## initially clean Ru(10$\bar{1}$0) after adsorption of 2.2 S atoms per nm², 0.92 nm² cell
r2SCAN+rVV10 results
remark: from a provisional projection; r2SCAN+rVV10's magnetism here may be an artefact
mean ICOHP per S-Ru bond, added S with 4 Ru neighbors: -2.61 eV
ICOBI-derived mean bond order of S–Ru bonds formed by added S having 4 Ru in the first coordination shell: 0.42

## non-crystalline In–Ga–Zn oxide with [In]:[Ga]:[Zn] = 1:3:2, Ga atom (neighbours O at 1.83, 1.83, 1.85 and 1.95 Å; nearest metal Ga at 2.95 Å; 2.27 Å from the defect) at interstitial H (charge +1; as a hydroxyl; nearest metals Ga at 2.3 Å, Zn at 2.4 Å, Zn at 2.5 Å, Zn at 2.7 Å and Ga at 2.9 Å)
r2SCAN ΔSCF results
remark: not checked against measurements; a learned potential made the glass; includes a lasting rearrangement of the glass; without the cell's charged background, about 0.2 eV higher per unit of positive charge
Ga 2p core-level binding energy shift relative to the Ga average in the defect-free film: 0.59 eV

## wet-etch step in which HF and H$_3$O⁺ in water jointly break the Ge-O bond of the SiGe cluster model Ge(SiH$_3$)$_3$-OH, 3 further explicit waters, etchant at 1 mol/L, its parts already together, associative path
ωB97M-V/C-PCM//B3LYP-D4 results
remark: this method missed its lab check; rough, as its top isn't a saddle
largest free energy barrier at 25 °C measured from the reactants or any preceding minimum: 29.7 kJ/mol
log10(k$_{Eyring}$/s⁻¹) per bond at 25 °C with 1 mol/L pre-associated etchant: 7.6

## diamond cubic Si [Fd-3m], Au on Si's site next to interstitial Li, charge 0, C3v symmetry, atom: the defect's Li, with 9 Si and 1 Au as neighbours
RPBE at r2SCAN's lattice results
remark: the ground state's spin is unsure
largest wavenumber from the one-atom partial Hessian (rest of the 64-site supercell frozen, one k-point): 435 cm^-1

## amorphous InGaO_x (In/Ga = 1/2), O atom (bonded to 1 In and 2 Ga; 2.79 Å from the defect) at an O vacancy (charge +2; the missing O was bonded to 3 Ga; nearest metals Ga at 2.0 Å, Ga at 2.1 Å, Ga at 2.2 Å, In at 3.2 Å and Ga at 3.7 Å)
r²SCAN results
remark: such values missed their lab check; a learned potential made the glass; includes a lasting rearrangement of the glass
C_Q (e²qQ/h) of ¹⁷O: 4.45 MHz
asymmetry η$_Q$ of the quadrupole coupling tensor: 0.51

## surface step Al(N(CH$_3$)$_2$)2* + CuCl* → Al(N(CH$_3$)$_2$)2Cl* + Cu* at θ-CuAl$_2$ (101), Al/Cu termination
RPBE//rev-vdW-DF2 results
E$_{TS}$ − E$_{IS}$, with the reactants adsorbed separately as the initial state: 0.01 eV

## hydrogen interstitial defect in amorphous In-Ga-Sn oxide of metal composition In:Ga:Sn = 4:1:1, 155-atom sample no. 2, Fermi level at the conduction band minimum, against ½H2
HSE06 (relaxed in HSE06) results
remark: a learned potential made the glass; not checked against measurements
lowest defect formation energy over all sites, charge state +1: -1.43 eV
formation energy E$_f$ at the most favorable site for charge -1, with the -1 state restricted to the hydride: 0.72 eV

## amorphous In-Ga-Zn oxide (In:Ga:Zn = 2:1:3), O atom (bonded to 4 Zn; 3.36 Å from the defect) at interstitial H (charge -1; as a hydroxyl; nearest metals Zn at 2.5 Å, In at 2.7 Å, Zn at 2.7 Å, Zn at 2.8 Å and In at 3.1 Å)
HSE06 on r2SCAN geometries results
remark: such values missed their lab check; a learned potential made the glass; metals trap two of the electrons, and in HSE06 such forms are almost never as stable as charge +1; includes a lasting rearrangement of the glass
C_Q (e²qQ/h) of ¹⁷O: 1.44 MHz

## product complex of the gas-phase protolysis Ti(N(CH3)2)2Cl2 + N2H4 → Ti(N(CH3)2)(NH2NH)Cl2 + HN(CH3)2, singlet
ωB97X-D3(BJ) results
d(H–N) for the bond formed by the reaction: 1.02 Å
H-N Mayer bond order (bond formed by the reaction): 0.93

## diamond-cubic Ge [Fd-3m], In on Ge's site next to Si on Ge's site, at the measured lattice, charge -1, C3v symmetry
RPBE results
average distance between the defect Si and its 3 neighbouring Ge atoms in a supercell of 64 lattice sites sampled at a single k-point: 2.376 Å

## wurtzite CdS [P63mc], Bi on S's site, in the growth that favours it most, with chemical potentials relative to the elements of 0 eV for Bi and -1.57 eV for S
r2SCAN+rVV10 with HSE06 band edges results
remark: an unsure finite-size correction; not checked against measurements
energy of formation for net charge +3 with the electron chemical potential at the VBM: -0.19 eV

## silicon(IV) oxide (SiO$_2$) [No. 136], rutile-type structure, in tension along [001], other stresses relaxed
GGA-PBEsol results
remark: past the first instability in r2SCAN
Cauchy stress at 17.5% tensile strain: 58.1 GPa
Cauchy stress at 20% tensile strain: 60.5 GPa
Cauchy stress at 22.5% tensile strain: 62.1 GPa
Cauchy stress at 25% tensile strain: 63.0 GPa
Cauchy stress at 27.5% tensile strain: 62.8 GPa
Cauchy stress at 30% tensile strain: 62.2 GPa

## the transition state of the gas-phase protolysis Ta(OH)2F3 + H2O → Ta(OH)3F2 + HF, singlet path
ωB97X-D3(BJ) results
magnitude of the imaginary wavenumber: 183 cm^-1
overall charge on the first reactant's atoms by Hirshfeld (stockholder) partitioning: -0.04 e

## hydroxylated monoclinic HfO$_2$($\bar{1}$11) slab carrying 2.3 terminal OH groups, 2.3 bridging OH groups and 2.3 H$_2$O molecules per square nanometer of surface, surface O atom (bonded to 3 Hf, and to O of the adsorbate; 1.7 Å below the adsorbate-free surface's top heavy atom) beside adsorbed atomic O, coverage 0.76 per nm²
PBEsol ΔSCF on r2SCAN+rVV10 geometries results
remark: its lab check passed, but had no case like this; less sure, as electrons probably drifted into a level that the hole pulls down
O 1s core ionization energy (relative to the vacuum level of the surface with no adsorbate, calibrated using one experimental peak): 537.37 eV
oxygen 1s core-electron binding energy shift (ΔCEBE) from the same level in the substrate: 2.48 eV

## ZB indium monophosphide, hydrogen–hydrogen complex (H$_{i}$–H$_{i}$), charge 0, D2d symmetry, local vibrational mode: the 3rd highest of 3, mainly a rattling of the whole H2 molecule
r²SCAN results
ν$_{harm}$: 551 cm^-1
harmonic mode frequency ω (64-site supercell, Brillouin zone sampled at one point): 564 cm^-1
harmonic frequency with both H atoms of the defect replaced by D: 399 cm^-1

## beta-gallium sesquioxide, vacancy–nitrogen complex (v$_{Ga}$–N$_{O}$), on the Ga site with 4 O neighbours at a mean 1.84 Å and the O site with 3 Ga neighbours at a mean 1.91 Å, net spin 1 μB at charge +3 and 0 μB at charge +2, in a metastable form at charge +2
r²SCAN results
remark: one charge is never the lowest (negative U); the same atoms are lower as another defect; it has rearranged away from the named sites; such values missed their lab check
effective vibrational quantum ħΩ at charge +3 along the generalized coordinate Q between charge states +3 and +2: 81 meV
Franck–Condon energy E$_{FC}$ in final charge state +2, from the ground-state geometry of initial charge state +3: 2.20 eV
Huang–Rhys factor for lattice relaxation after the charge-state change +3 → +2, evaluated in charge state +2: 48
effective vibrational quantum ħΩ at charge +2 along the generalized coordinate Q between charge states +3 and +2: 43 meV

## clean NiSi(010) (Pnma setting, b the shortest axis), F atom (bonded to Si of the surface) of reacted hexafluorobutadiene (split into C4F5 (on Ni and Si) and F (on Si)), coverage 0.89 per nm²
r2SCAN ΔSCF on r2SCAN+rVV10 geometries results
remark: not checked against measurements; the thin slab distorts; the surface is metastable, as it has a lower form; other products may be lower
E$_B$(F 1s) plus adsorbate-free surface work function, minus E$_B$ of F bonded to C in gaseous C$_4$F$_6$ (F–C 1.35 Å): -4.02 eV
initial-state part of the F 1s shift (relative to F bonded to C in gaseous C4F6, F-C 1.35 Å, after adding the adsorbate-free surface's work function): -1.28 eV
final-state (screening) part of the F 1s shift (relative to F bonded to C in gaseous C4F6, F-C 1.35 Å, after adding the adsorbate-free surface's work function): -2.74 eV

## (10$\bar{1}$0) surface of AlN with one NH$_2$ group bound to each outermost aluminum atom and one hydrogen atom to each outermost nitrogen atom, C atom (bonded to 3 H and Ga; C-Ga 2.00 Å; one of 2 alike) of intact adsorbed GaMe3, coverage 1.08 per nm²
r2SCAN ΔSCF on r2SCAN+rVV10 geometries results
remark: its lab check passed, but had no case like this
C 1s core ionization energy (relative to the vacuum level of the surface with no adsorbate, calibrated using one experimental peak): 287.46 eV

## amorphous InZnO_x (In/Zn = 1/1), O atom (bonded to 1 In and 3 Zn; 3.17 Å from the defect) at an O vacancy (charge 0; the missing O was bonded to 1 In and 3 Zn; nearest metals In at 1.9 Å, Zn at 2.0 Å, Zn at 2.3 Å, Zn at 2.4 Å and In at 2.9 Å)
r²SCAN results
remark: such values missed their lab check; a learned potential made the glass; it may ionize in a larger cell
C_Q (e²qQ/h) of ¹⁷O: -1.66 MHz
asymmetry η$_Q$ of the quadrupole coupling tensor: 0.51

## zinc-blende GaP [F-43m], Cu on Ga's site, charge 0, spin 1, about C3v symmetry, nucleus: Ga with 4 P at 2.34 to 2.37 Å, 3.8 Å from the atom with the most spin, mean of 3 alike
r2SCAN on HSE06 geometries results
remark: sensitive to the k-mesh; rough, as it's sensitive to the k-mesh; the isotropic part lacks core polarization; in a test radical the isotropic part was over 25% off the all-electron value
⁶⁹Ga isotropic hyperfine coupling: 5.12 MHz
b(⁶⁹Ga) (axial hf term, A∥ = a + 2b): 2.57 MHz

## interphase-boundary diffusion of Th along coincidence-matched Ir(111)/N-terminated WC-prototype TaN(0001), matched at 16:13 surface cells, rotated by 13.9°, TaN strained by 2.7% and 2.7%
RPBE results
remark: the same calculation in r2SCAN missed its lab check; an idealized interface; may depend on the cell's width
activation energy for diffusion along [$\bar{1}$01] (including any defect formation energy): 3.81 eV
minimum activation energy over directions, referenced to bulk diffusion: 0.95 eV
Q$_{gb}$,min − Q$_{bulk}$ + E$_{seg}$: -4.17 eV

## ZrSiO4 [I41/amd], vacancy of O next to a vacancy of O, charge +1, spin 1/2, about C2v symmetry, nucleus: Zr with 7 O at 2.05 to 2.25 Å, 3.7 Å from the atom with the most spin, mean of 2 alike
PBEsol on HSE06 geometries results
remark: not checked against measurements
⁹¹Zr quadrupole coupling constant C$_Q$: -48.5 MHz

## Zn_Al near the a-Al$_2$O$_3$/a-InGaZnO$_4$ interface, 0.4 Å into the amorphous Al2O3 from interface 2, at a site bonded to 4 O
r²SCAN results
remark: one site in one model; shallow levels aren't counted
thermodynamically stable charge state with E$_F$ at the valence band maximum of amorphous InGaZnO$_4$: 0.00 e
equilibrium charge state at E$_F$ = E$_C$ in a-InGaZnO$_4$: -1 e

## outdiffusion of atomic hydrogen at the silicon/titanium-terminated Ti$_5$Si$_3$(0001) surface, 2.1 H atoms/nm², from its most stable site 2.15 to 4.3 Å deep to that up to 2.15 Å deep
RPBE on rescaled rev-vdW-DF2 geometries results
remark: not checked against measurements
energy barrier for the entire pathway, neglecting zero-point vibrational energy: 0.35 eV

## amorphous In-Ga-Zn oxide (In:Ga:Zn = 2:3:1), Zn atom (bonded to 5 O; to 4 O without the defect; 2.46 Å from the defect) at interstitial H (charge -1; as a hydroxyl; nearest metals Ga at 2.3 Å, Zn at 2.5 Å, Zn at 2.8 Å, Ga at 2.9 Å and In at 2.9 Å)
LAK on r2SCAN geometries results
remark: such values missed their lab check; a learned potential made the glass; it may ionize in a larger cell; metals trap two of the electrons, and in HSE06 such forms are almost never as stable as charge +1
⁶⁷Zn C_Q: 23.6 MHz

## ZB gallium monoarsenide, cobalt substitutional on gallium (Co$_{Ga}$), charge -1, spin 3/2, about Td symmetry, nucleus: As with 4 Ga at 2.45 to 2.46 Å, 10.12 Å from the atom with the most spin, mean of 12 alike
HSE results
⁷⁵As NQCC: -1.75 MHz
asymmetry of the EFG tensor: 0.28
local spin population from Voronoi analysis: 0.002 electrons

## tetragonal perovskite barium metatitanate, sodium substitutional on titanium (Na$_{Ti}$)
HSE results
remark: the perfect host is probably unstable at 0 K; the host's gap is unsure
(+1/-3) level relative to the valence band maximum: 0.69 eV
(+1/-3) level's depth below the conduction band minimum: 2.66 eV

## clean β-Si$_3$N$_4$(0001) slab, Si atom (bonded to H and 3 Cl, and to N of the surface) of intact adsorbed SiHCl3, coverage 0.67 per nm²
PBEsol ΔSCF on r2SCAN+rVV10 geometries results
remark: not checked against measurements; the surface is metastable, as it has a lower form; at best metastable, as a reacted form is lower; less sure, as electrons probably drifted into a level that the hole pulls down
Si 2p3/2 CLS (ref. Si bonded to H and 3 Cl in SiHCl$_3$ gas): -0.23 eV

## H2 adsorbed on bare In0.5Ga0.5As(110), coverage 0.69 per nm², intact
HSE06-D3//r2SCAN+rVV10 results
remark: the same calculation in r2SCAN+rVV10 missed its lab check; the alloy is an ordered stand-in
energy of adsorption, negative when adsorption is favorable: -0.12 eV

## amorphous InZnO_x (In/Zn = 1/2), Zn atom (bonded to 4 O; 3.92 Å from the defect) at an O vacancy (charge +2; the missing O was bonded to 4 Zn; nearest metals Zn at 2.0 Å, Zn at 2.1 Å, Zn at 2.3 Å, Zn at 2.5 Å and Zn at 3.5 Å)
r²SCAN results
remark: such values missed their lab check; a learned potential made the glass; includes a lasting rearrangement of the glass
⁶⁷Zn C_Q: 19.2 MHz
asymmetry η$_Q$ of the quadrupole coupling tensor: 0.25

## In-substituted m-phase ZrO$_2$ (P21/c) with an In cation fraction of 6.25% and a compensating O-vacancy fraction of 1.56%, clamped to the polar phase's (001) plane at 0% biaxial strain, in its own lowest orientation, one quasi-random Zr30In2O63 cell
HSE06 on r2SCAN+rVV10 geometries results
remark: not checked against measurements
energy above the polar Pca2_1 film: -50.5 meV per formula unit

## Be-substituted 4H-SiC (P63mc, 2.78% of Si atoms replaced, dopant density 1.3×10²¹ cm⁻³), periodic array of neutral dopants, site beside 4 C (hexagonal), at the undoped r2SCAN lattice, site symmetry 3m
r²SCAN results
remark: not checked against measurements; another form is close in energy, and other methods may prefer it
change in the hole Fermi energy due to spin-orbit coupling (measured down from the valence band edge, rigid-band undoped host, same hole count): 0.004 eV